Calculated properties

DFT-PBE gives hexagonal LaYCl6 [P-6, No. 174] (+2% (0001) biaxial strain) a calculated band gap of 3.8 eV.